IrRuCuAl (F-43m) was studied in MACE-MPA-0 (machine-learned potential), where its longitudinal wave speed c_L in a polycrystal equals 5.330 km/s, its transverse sound velocity v_t of the polycrystalline aggregate equals 2.838 km/s and its Debye temperature (elastic) equals 397.4 K. Ca3HfZr2N6 (C2/m) was studied in GGA-PBEsol, where its longitudinal wave speed c_L in a polycrystal equals 7.668 km/s, its transverse sound velocity v_t of the polycrystalline aggregate equals 4.714 km/s and its Debye temperature (elastic) equals 660.2 K.